{"compound": "ScNiPdGa", "space_group": "F-43m, no. 216", "method": "r²SCAN", "absorption of a small sphere in water (400 to 700 nm) [μm²/μm³]": 21, "absorption of a small sphere in water (700 to 1350 nm) [μm²/μm³]": 6.4}
{"compound": "Ca3Mg2Au2P4", "space_group": "P-3m1", "method": "r²SCAN", "absorption of a small sphere in water (400 to 700 nm) [μm²/μm³]": 7.7, "absorption of a small sphere in water (700 to 1350 nm) [μm²/μm³]": 2.0}
{"compound": "Sr3Mn2RuO9", "space_group": "P-3m1, no. 164", "method": "r2SCAN+U", "absorption of a small sphere in water (400 to 700 nm) [μm²/μm³]": 12, "absorption of a small sphere in water (700 to 1350 nm) [μm²/μm³]": 11}
{"compound": "Pr2Rh3Si", "space_group": "R-3m, no. 166", "method": "r²SCAN", "absorption of a small sphere in water (400 to 700 nm) [μm²/μm³]": 14, "absorption of a small sphere in water (700 to 1350 nm) [μm²/μm³]": 4.4}
{"compound": "La3NiRh6Pt2", "space_group": "R-3m, no. 166", "method": "r²SCAN", "absorption of a small sphere in water (400 to 700 nm) [μm²/μm³]": 13, "absorption of a small sphere in water (700 to 1350 nm) [μm²/μm³]": 3.3}
{"compound": "YNiPdSn", "space_group": "F-43m, no. 216", "method": "r²SCAN", "absorption of a small sphere in water (400 to 700 nm) [μm²/μm³]": 24, "absorption of a small sphere in water (700 to 1350 nm) [μm²/μm³]": 6.0}
{"compound": "TiNbP", "space_group": "Pnma, no. 62", "method": "r²SCAN", "absorption of a small sphere in water (400 to 700 nm) [μm²/μm³]": 13, "absorption of a small sphere in water (700 to 1350 nm) [μm²/μm³]": 4.3}
{"compound": "Zr6P2N", "space_group": "C2/m, no. 12", "method": "r²SCAN", "absorption of a small sphere in water (400 to 700 nm) [μm²/μm³]": 14, "absorption of a small sphere in water (700 to 1350 nm) [μm²/μm³]": 5.3}
{"compound": "Ba2Ag2In3", "space_group": "C2/m, no. 12", "method": "r²SCAN", "absorption of a small sphere in water (400 to 700 nm) [μm²/μm³]": 20, "absorption of a small sphere in water (700 to 1350 nm) [μm²/μm³]": 5.5}
{"compound": "G-phase Hf6Ni16Si7", "method": "r²SCAN", "absorption of a small sphere in water (400 to 700 nm) [μm²/μm³]": 15, "absorption of a small sphere in water (700 to 1350 nm) [μm²/μm³]": 6.2}
{"compound": "Y2PdN2", "space_group": "I4/mmm, no. 139", "method": "r²SCAN", "absorption of a small sphere in water (400 to 700 nm) [μm²/μm³]": 21, "absorption of a small sphere in water (700 to 1350 nm) [μm²/μm³]": 3.9}
{"compound": "SrRh", "space_group": "P63/mmc", "method": "r²SCAN", "absorption of a small sphere in water (400 to 700 nm) [μm²/μm³]": 13, "absorption of a small sphere in water (700 to 1350 nm) [μm²/μm³]": 4.2}
{"compound": "ordered In1.75Ga0.25Bi", "space_group": "C2/m, no. 12", "method": "r2SCAN+rVV10", "absorption of a small sphere in water (400 to 700 nm) [μm²/μm³]": 12, "absorption of a small sphere in water (700 to 1350 nm) [μm²/μm³]": 3.1}
{"compound": "MgZr4Zn3", "space_group": "P4/mmm", "method": "r²SCAN", "absorption of a small sphere in water (400 to 700 nm) [μm²/μm³]": 13, "absorption of a small sphere in water (700 to 1350 nm) [μm²/μm³]": 4.6}
{"compound": "black As", "method": "r2SCAN+rVV10", "absorption of a small sphere in water (400 to 700 nm) [μm²/μm³]": 4.8, "absorption of a small sphere in water (700 to 1350 nm) [μm²/μm³]": 1.2}
{"compound": "MoNi", "space_group": "Cmcm, no. 63", "method": "r²SCAN", "absorption of a small sphere in water (400 to 700 nm) [μm²/μm³]": 7.5, "absorption of a small sphere in water (700 to 1350 nm) [μm²/μm³]": 3.3}